CH3C(C)O(a) → CH3CO(a) + C(a) on the rhodium (111) surface / rev-vdW-DF2 / carbon–carbon distance in the transition structure (bond being broken): 1.96 Å / absolute value of the transition-state imaginary frequency, frozen slab: 351 cm-1 / transition-state net Bader charge of the adsorbate: -0.53 e / ΔE_ZPE‡ for the forward reaction: -0.05 eV
the reaction CH2CH* → CH2* + CH* on Ir(211) / rev-vdW-DF2 / carbon–carbon distance in the transition structure (bond being broken): 1.98 Å / absolute value of the transition-state imaginary frequency, frozen slab: 385 cm-1 / transition-state net Bader charge of the adsorbate: -0.33 e / ΔE_ZPE‡ for the forward reaction: -0.09 eV
carbon-depositing step CCN* → CN* + C* on silicon-terminated Mo3Si(110) / rev-vdW-DF2 / carbon–carbon distance in the transition structure (bond being broken): 1.78 Å / absolute value of the transition-state imaginary frequency, frozen slab: 359 cm-1 / transition-state net Bader charge of the adsorbate: -1.77 e / ΔE_ZPE‡ for the forward reaction: -0.09 eV
ring scission of cyclo[CCCHCHCH]* giving the open chain CCHCHCHC* on Al-terminated Al3Ti(110) / rev-vdW-DF2 / carbon–carbon distance in the transition structure (bond being broken): 2.10 Å / absolute value of the transition-state imaginary frequency, frozen slab: 337 cm-1 / transition-state net Bader charge of the adsorbate: -2.71 e / ΔE_ZPE‡ for the forward reaction: -0.04 eV
the reaction CH3C(CH)(O)C(CH)CH2* → CH3C(O)C(CH)CH2* + CH* on Ru(10-11) / rev-vdW-DF2 / carbon–carbon distance in the transition structure (bond being broken): 1.91 Å / absolute value of the transition-state imaginary frequency, frozen slab: 494 cm-1 / transition-state net Bader charge of the adsorbate: -1.41 e / ΔE_ZPE‡ for the forward reaction: -0.08 eV
reaction C6H6* → CHCHCHCHCHCH* on Mo(110) / rev-vdW-DF2 / carbon–carbon distance in the transition structure (bond being broken): 1.97 Å / absolute value of the transition-state imaginary frequency, frozen slab: 422 cm-1 / transition-state net Bader charge of the adsorbate: -1.40 e / ΔE_ZPE‡ for the forward reaction: -0.09 eV
surface reaction CCHCHCHC(a) → CHCHC(a) + CHC(a) over Al-terminated TiAl(110) (γ phase) / rev-vdW-DF2 (remark: a much lower path may exist) / carbon–carbon distance in the transition structure (bond being broken): 2.06 Å / absolute value of the transition-state imaginary frequency, frozen slab: 295 cm-1 / transition-state net Bader charge of the adsorbate: -4.59 e / ΔE_ZPE‡ for the forward reaction: -0.09 eV